Calculated properties

Task: estimate the DFT-r2SCAN result for an O atom (bonded to 2 In, 1 Ga and 1 Zn; 3.39 Å from the defect) at interstitial H (charge +1; as a hydroxyl; nearest metals Ga at 2.4 Å, In at 2.6 Å, Ga at 2.7 Å, Ga at 3.1 Å and Ga at 3.2 Å) in a-InGaZnO (In:Ga:Zn = 3:2:1) (remark: not checked against measurements; a learned potential made the glass; includes a lasting rearrangement of the glass; without the cell's charged background, about 0.2 eV higher per unit of positive charge; with the core hole its sign may differ).
Answer: initial-state O 1s core-level shift (CLS) from the mean O binding energy in the defect-free film -0.21 eV and initial-state contribution to the O 1s binding energy shift, referenced to the same atom with no defect present 0.09 eV

Q: What does r2SCAN+rVV10 give for the reaction Zr-O + HBr → Zr-Br + H-O of one molecule with one Zr-O bond in amorphous Zr2Al2O7 (at one 2.17 Å bond picked for a low transition state and for a low product, with the attacked Zr bonded to 7 O, and the leaving O to 1 Al and 2 Zr at angles of 99° and 138° to the bond) (remark: this method missed its lab check on reaction energies; a learned potential made the glass; other bonds change too; the search is unsure in glasses with a metal; the molecule falls apart with no barrier; the attacked bond doesn't fully break)?
A: The reaction energy ΔE referenced to the isolated molecule and the bare glass, negative if favorable is -0.21 eV.